## α-quartz SiO2 in P3221, As(Si)-Hf(Si), charge 0, spin 1/2, about C1 symmetry, nucleus: O with 1 As at 1.72 Å and 1 Hf at 1.97 Å, 1.72 Å from the atom with the most spin
PBEsol on HSE06 geometries results
remark: this charge is never the stable one
isotropic ¹⁷O hyperfine coupling a: -8.57 MHz
axial ¹⁷O hyperfine coupling b (A∥ = a + 2b): -5.88 MHz
quadrupole coupling eQVzz/h of ¹⁷O: -5.99 MHz
net spin on the atom (in its Voronoi cell): 0.032 electrons

## MoSi2 in I4/mmm, B migration by the interstitial mechanism, in the fastest direction, along [001], under 1 bar each of B2H6 and H2, as if the solution stayed dilute and no compound formed
PBEsol + harmonic transition-state theory on rescaled r²SCAN geometries and vibrations results
remark: not checked against measurements
log10 of the permeability in atoms/(m s) (100 °C): -27.6
log10 of the permeability in atoms/(m s) (400 °C): -2.9
log10 of the permeability in atoms/(m s) (800 °C): 8.6